Calculated properties

## Ba2CoWO6 in Fm-3m, neutral O vacancy, O-rich
DFT (r2SCAN) results
E_f: 5.16 eV